Calculated properties

[r2SCAN] tetragonal Sc4Co2GaGe(101) surface in P4/mmm: surface energy per unit area = 1.74 J m-2
[r2SCAN] D03 Fe3Co(100) surface: surface energy per unit area = 2.74 J m-2
[r2SCAN] Eu3GaO in I4/mcm, (211) surface: surface energy per unit area = 0.79 J m-2
[r2SCAN] SmNi2Si2 in I4/mmm, (112) surface, no spin: surface energy per unit area = 1.74 J m-2
[r2SCAN] orthorhombic CaPtAl(201) surface in Pnma: surface energy per unit area = 1.08 J m-2
[r2SCAN] hexagonal Lu2Co3Ga(10-12) surface in P6_3/mmc: surface energy per unit area = 1.65 J m-2
[r2SCAN] rhombohedral Hf2Zr2Hg2C3(0001) surface in R-3m: surface energy per unit area = 0.99 J m-2
[r2SCAN] trigonal Hf10Ga7(0001) surface in P-31m: surface energy per unit area = 1.92 J m-2
[r2SCAN+rVV10] orthorhombic germanium telluride(100) surface in Pnma: surface energy per unit area = 0.23 J m-2
[r2SCAN] orthorhombic Lu2MnMo2O12(010) surface in Pbcn: surface energy per unit area = 0.47 J m-2
[r2SCAN] Y2Be2FeSi2O10 in P21/c, (010) surface: surface energy per unit area = 1.42 J m-2
[r2SCAN] monoclinic Sr2Zr5N8(112) surface in Cm: surface energy per unit area = 1.03 J m-2
[r2SCAN] Hf3C2 in Fddd, (001) surface: surface energy per unit area = 2.77 J m-2
[r2SCAN] Ga2(NH2)F5 in C2, (20-1) surface: surface energy per unit area = 0.56 J m-2
[r2SCAN] cubic Mg17Ga12(211) surface in I-43m: surface energy per unit area = 0.73 J m-2
[r2SCAN] monoclinic Hf5TaC6(10-1) surface in C2/m: surface energy per unit area = 1.79 J m-2
[r2SCAN] rhombohedral Y6Pt7Zn(21-30) surface in R-3: surface energy per unit area = 1.23 J m-2
[r2SCAN] orthorhombic LaIrO3(111) surface in Pnma (remark: may be polar): surface energy per unit area = 1.58 J m-2
[r2SCAN] SrNdAlGeO6 in P4/n, (210) surface: surface energy per unit area = 1.48 J m-2
[r2SCAN] hexagonal ScNi3Cu2(10-11) surface in P6_3mc, no spin: surface energy per unit area = 2.00 J m-2
[r2SCAN] τ-boride Ti3Ni20B6(311) surface, no spin: surface energy per unit area = 2.73 J m-2
[r2SCAN] cubic La5Nd3O12(111) surface in I2_13: surface energy per unit area = 0.82 J m-2
[r2SCAN] orthorhombic LuMnB2(011) surface in Pnma: surface energy per unit area = 2.57 J m-2
[LDA] rhombohedral Y6Zr3N8F2(0001) surface in R-3m: surface energy per unit area = 0.16 J m-2
[r2SCAN+rVV10] tetragonal LiPd2ScTe2(101) surface in I-42d: surface energy per unit area = 0.92 J m-2
[r2SCAN] CoTe in P63/mmc, (20-21) surface: surface energy per unit area = 0.56 J m-2
[r2SCAN+rVV10] rhombohedral W2Be17(0001) surface in R-3m: surface energy per unit area = 2.54 J m-2
[r2SCAN] TiFeIrAl in F-43m, (110) surface, no spin: surface energy per unit area = 2.91 J m-2
[r2SCAN+rVV10] cubic PaRu2In(111) surface in Fm-3m: surface energy per unit area = 1.59 J m-2
[r2SCAN] hexagonal thallium bismuth sulfide(10-12) surface in P6_3/mmc: surface energy per unit area = 0.27 J m-2
[r2SCAN+rVV10] orthorhombic CsDyZnSe3(130) surface in Cmcm: surface energy per unit area = 0.43 J m-2
[r2SCAN] monoclinic Ba3NF3(20-1) surface in P2_1/m: surface energy per unit area = 0.27 J m-2